Calculated properties

Y$_{3}$BiN$_{2}$ [I4/mmm, no. 139] was studied in r2SCAN, where its net magnetic moment μ equals 0.00 μB/atom.